r2SCAN+rVV10 run on ThP2S6 (No. 84) finished: computed direct gap Eg^dir = 2.97 eV
r2SCAN run on Sr3RhO6 (R-3c) finished: computed direct gap Eg^dir = 0.93 eV
HSE06 run on CaPbC2O6 (No. 148) finished: computed direct gap Eg^dir = 5.85 eV
HSE06 run on LiCu3ZrS4 (P-43m) finished: computed direct gap Eg^dir = 3.24 eV
HSE06 run on LiAuI2 (P-42m) finished: computed direct gap Eg^dir = 2.56 eV
r2SCAN+rVV10 run on copper magnesium oxide (Cu2MgO4) (No. 88) finished: computed direct gap Eg^dir = 1.02 eV
r2SCAN+U run on iron tungsten oxide (Fe2W2O9) (No. 87) finished: computed direct gap Eg^dir = 3.53 eV
HSE06 run on NiPS (No. 13) finished: computed direct gap Eg^dir = 1.79 eV
HSE06 run on barium bismuth tantalate (No. 139) finished: computed direct gap Eg^dir = 3.89 eV
HSE06 run on TiRbPS5 (No. 12) finished: computed direct gap Eg^dir = 2.28 eV
r2SCAN+rVV10 run on lithium hexahydroxyplatinate (No. 5) finished: computed direct gap Eg^dir = 3.21 eV
HSE06 run on copper hafnium telluride (Cu2HfTe3) (No. 12) finished: computed direct gap Eg^dir = 0.79 eV